crystal & space group & functional & bulk elastic modulus [GPa] \\
\hline
CdIn$_2$SiO$_6$ & R-3 & PET-OMAD-S (machine-learned potential) & 156 \\